{"compound": "LaPd2Ge2(100) surface", "space_group": "I4/mmm, No. 139", "system": "8.7 Å slab", "method": "r2SCAN meta-GGA", "mean distance to the nearest neighbour [Å]": 2.616, "distance between the film's outermost nuclei [Å]": 6.908, "shortest distance between two atoms [Å]": 2.479}